DFT results

AuPd2Zn (#139) by rev-vdW-DF2 (remark: doubtful: it includes the strain energy of another functional's geometry) → heat of formation -0.33 eV per atom
Cd6S3Se2Te (#157) by AM05+U → harmonic mean of the directional hole effective masses 0.219 m_e
PbZnS2 (#31) by PBEsol → electron band mass 0.41 m_e
YTl2BiSe3S (Pm) by SevenNet-0 (machine-learned potential) → compression modulus 35 GPa
Mg6Pd2Zn (#164) by r²SCAN → DOS within ~0.2 eV of EF 0.282 states/eV per atom
Pd3Se2 (#155), P = 7.5 GPa by PBEsol → lowest optical-branch frequency at the BZ center (negative for an imaginary mode) 131.0 cm^-1
SrCoZn6 (#123) by HSE06 → cell volume per atom 19.3 Å^3/atom
Ba3LaO4 (#12), under biaxial strain of -1.5% in the (001) plane by HISS → theoretical band gap 0.00 eV